First-principles data

orthorhombic YReOs2Si2 in Cmmm, No. 65, under 1.5 GPa
functional: r²SCAN+rVV10
density of states within about 0.2 eV of the Fermi level: 0.652 states/eV per atom

rhombohedral zinc silicon nitride in R3m, No. 160
functional: PET-OMat-S (machine-learned potential)
volume: 10.8 Å³ per atom

monoclinic SnGeSSe in Pm, No. 6, (001) plane strained biaxially by +1.5%
functional: DFT-LDA
remark: doubtful: the k-points may have missed a band edge, or a crossing of bands
mean electron effective mass: 0.33 electron masses

trigonal Mo2Ru2CN3 in P3m1, No. 156, under 12 GPa
functional: DFT (PBEsol)
theoretical band gap: 0.00 eV